Simulation summary

r²SCAN run on Ta₃Zr₂C₃N in P3m1, (10-13) surface finished: specific surface energy = 1.99 J/m2
r2SCAN+rVV10 run on Mg₃CrN₄ (magnesium chromium nitride) in I-42m finished: D_calc = 3.15 g/cm3, energy above the convex hull of competing phases = 40 meV/atom, E_coh per atom = 4.42 eV/atom
r2SCAN+rVV10 run on Sn₂TeSe in R3m, (11-20) surface (remark: perhaps lowered by a distortion) finished: specific surface energy = 0.39 J/m2
r2SCAN+rVV10 run on Zn3WO6 in R-3 finished: heat of formation = -1.88 eV/atom